| Compound | Symmetry | Method | Remark | Result |
|---|---|---|---|---|
| orthorhombic Ag2CdSnSe2S2 | #42 | r2SCAN + SOC | The undoped crystal's own electrons and holes change the coefficient by 10 μV/K or more up to 10¹⁹ per cm³ at 600 K and up to 10²⁰ at 900 K, and the second set's often at heavier doping and lower temperature too. Those values, of which some even have their sign reversed, hang on the gap, and on giving electrons and holes the same relaxation time. r2SCAN usually makes a gap too narrow. HSE06 gives these bands a gap of 0.91 eV | thermoelectric power of the undoped crystal parallel to the a axis at room temperature -153 μV/K; thermoelectric power of the undoped crystal parallel to the a axis at 600 K -68 μV/K; thermoelectric power of the undoped crystal parallel to the a axis at 900 K -30 μV/K; intrinsic Sbb(300 K) -590 μV/K; intrinsic Sbb(600 K) -305 μV/K; intrinsic Sbb(900 K) -212 μV/K |
| triclinic ZnGa2Te3Se | #1 | r2SCAN + SOC | - | Seebeck coefficient α at 600 K without doping -411 μV/K; Seebeck coefficient α at 900 K without doping -289 μV/K |